Simulation summary

Q: What does r2SCAN ΔSCF on r2SCAN+rVV10 geometries give for a surface Al atom (bonded to 6 Ru and 3 Al, and to C and Co of the adsorbate; 0.1 Å below the adsorbate-free surface's top heavy atom) beside reacted Co(CO)3(NO) (split into C2CoNO3 (on Al and Ru) and CO (on Ru)) on bare (110) face of RuAl (coverage 1.00 per nm²) (remark: its lab check passed, but had no case like this; other products may be lower)?
A: The Al 2p3/2 core-level shift with respect to the substrate line is 0.40 eV, the Al 2p3/2 XPS shift due to initial-state effects, measured from the substrate's own peak is 0.52 eV and the ΔBE_final(Al 2p3/2) vs. substrate peak is -0.12 eV.

Q: What does PBEsol ΔSCF on r2SCAN+rVV10 geometries give for a surface Al atom (bonded to 3 F and 3 O; 0.8 Å below the surface's top heavy atom; one of 14 alike) of fluorinated α-Al2O3(0001), with 15.3 bridging F per nm² (remark: its lab check passed, but had no case like this)?
A: The Al 2p3/2 core-level shift with respect to the substrate line is 0.39 eV.

Task: estimate the PBEsol ΔSCF on r2SCAN+rVV10 geometries result for a surface Al atom (bonded to 6 Ni and 4 Al, and to O of the adsorbate; 0.1 Å above the adsorbate-free surface's top heavy atom; one of 2 alike) beside intact adsorbed HCHO on bare (110) face of NiAl (coverage 1.08 per nm²) (remark: its lab check passed, but had no case like this).
Answer: Al 2p3/2 core-level shift with respect to the substrate line 0.39 eV